{"compound": "CaPb2Te3", "space_group": "#71", "system": "uniaxially strained by +0.5% along [010]", "method": "DFT (PBEsol)", "calculated lowest direct band-gap energy E_dir [eV]": 1.325}
{"compound": "Hf4ZrS5Se5", "space_group": "#156", "method": "SevenNet-0+D3(BJ) (machine-learned potential)", "enthalpy of formation [eV atom⁻¹]": -1.52}
{"compound": "Hf2Zr4FeSn2", "space_group": "#38", "method": "hybrid DFT (HSE06)", "calculated bandgap energy [eV]": 0.00}
{"compound": "Ag2Si3", "space_group": "#194", "method": "PET-OMAD-S (machine-learned potential)", "wavenumber of the lowest-lying optical phonon at the Brillouin zone centre (negative if imaginary) [1/cm]": 10.54}
{"compound": "CTe2", "space_group": "#60", "system": "under 0.5 GPa", "method": "DSH", "calculated bandgap energy [eV]": 1.46}
{"compound": "InGaSTe", "space_group": "Ima2", "method": "DFT (PBEsol)", "enthalpy of formation [eV atom⁻¹]": -0.25}
{"compound": "Hf5Ga2Si3", "space_group": "#166", "method": "DFT (r2SCAN)", "density of states within about 0.2 eV of the Fermi energy [states/eV per atom]": 0.399}
{"compound": "LiUO3", "space_group": "#167", "method": "DFT (PBEsol)", "a [Å]": 5.424, "cell length c [Å]": 14.94, "crystallographic density Dx [g cm⁻³]": 7.666, "average distance from each atom to its closest neighbor [Å]": 1.977}
{"compound": "Nb3Ru6AlNi2", "space_group": "#71", "method": "MACE-MPA-0 (machine-learned potential)", "G_Hill [GPa]": 78.21, "Hill Young's modulus EH [GPa]": 212.4, "Voigt-Reuss-Hill Poisson ratio ν_VRH": 0.358, "polycrystalline longitudinal sound velocity [km/s]": 6.000, "speed of sound (shear waves, polycrystal) [km/s]": 2.822, "ΘD (elastic) [K]": 387.8}
{"compound": "MgHfZrAg", "space_group": "#99", "method": "PET-MAD-S 1.6 (machine-learned potential)", "elastic stiffness coefficient c44 [GPa]": 55.64, "Voigt-Reuss-Hill Poisson ratio ν_VRH": 0.308, "polycrystalline longitudinal sound velocity [km/s]": 3.722, "speed of sound (shear waves, polycrystal) [km/s]": 1.962, "ΘD (elastic) [K]": 237.2}
{"compound": "PdFeCo6", "space_group": "Cmmm", "method": "PBEsol+DMFT", "calculated bandgap energy [eV]": 0.00}
{"compound": "CoI3", "space_group": "#12", "system": "uniaxially strained by -1.6% along [010]", "method": "hybrid DFT (HSE06)", "calculated lowest direct band-gap energy E_dir [eV]": 1.597}
{"compound": "RuB", "space_group": "#187", "system": "under 1.5 GPa", "method": "rSCAN", "density of states within about 0.2 eV of the Fermi energy [states/eV per atom]": 0.267, "average Fermi velocity [10⁵ m/s]": 6.903}
{"compound": "CuVO3", "space_group": "#204", "method": "BEEF-vdW", "density of states within about 0.4 eV of the Fermi energy [states/eV per atom]": 0.532}
{"compound": "Hf3ZrS5Te3", "space_group": "#156", "method": "MGGAC", "density of states within about 0.4 eV of the Fermi energy [states/eV per atom]": 0.181}
{"compound": "Ag2HfBr5I", "space_group": "#107", "method": "r2SCAN+rVV10", "energy at which optical absorption first reaches 10 per micrometre [eV]": 2.978, "reflectivity at 589 nm [%]": 15.01, "index of refraction n for 589 nm light": 2.265, "extinction coefficient k at 589 nm": 0.002, "index of refraction n for 193 nm light": 2.430, "extinction coefficient k at 193 nm": 1.039}